Calculated properties

r²SCAN predicts that V substituting for Ga in zinc-blende GaP (space group F-43m) (1 in 27) has a lattice parameter a of 5.455 Å, an average distance from the dopant site to its 4 nearest neighbors of 2.370 Å and an atomic volume change ΔΩ/Ω0 of 0.194 %.
r²SCAN predicts that a (100) slab of MnNiCu2 (space group I4/mmm) (3.5 Å film) has a DOS within ~0.2 eV of EF of 0.531 states/eV per atom, a near-EF spin polarization of -27.23 % and a maximum local spin moment of 4.105 Bohr magnetons.
GGA-PBEsol predicts that MgAsTe2Br (space group C2/m) has an atomic volume of 29.0 Å³ per atom.
BEEF-vdW predicts that the Pt_{Ir} defect in La2Ir2Ni (space group C2/m) (1 in 12) (remark: doubtful: it includes the strain energy of another functional's geometry) has an energy of substitution of -0.69 eV.
r²SCAN gives the Ni_{Zn} defect in zinc selenide (6.25% Ni) a net magnetic moment of the simulation cell (spin only) of 2 Bohr magnetons and a maximum local spin moment of 1.314 Bohr magnetons.
PBEsol+DMFT gives LiRuBi2O6 (space group R3) (remark: not the ground state) a max. long-lived d moment (PM state) of 2.304 Bohr magnetons and a maximum equal-time d-shell moment of 2.626 Bohr magnetons.
r²SCAN gives the Pb_{In} defect (site 3 of 3) in In3As2Sb (space group Cmc2_1) (4.17% Pb) (remark: doubtful: the k-mesh, or the interpolation on it, may be too coarse) an average distance from the dopant site to its 4 nearest neighbors of 2.847 Å.
r²SCAN gives Y3In3Se2S4 (space group P1) (remark: doubtful: this method may have relaxed the cell to another structure than the given one) an orientationally averaged electronic relative permittivity εr,∞ of 7.280.
HSE predicts that a (010) slab of Mg2Cd3S5 (space group Imm2) (10.2 Å film) has a conduction band minimum below the vacuum level of 3.56 eV.
HSE predicts that Pt9Pd2Sb (space group P4/mmm) has a DOS within ~0.4 eV of EF of 0.838 states/eV per atom.
SOGGA predicts that TiRuO3 (space group P21/m) (remark: doubtful) has an electron band mass of 1.17 m_0.
GGA-PBEsol gives Gd3Ni3AlGa2 (space group Amm2) a magnetic moment per atom of 2.37 μB/atom.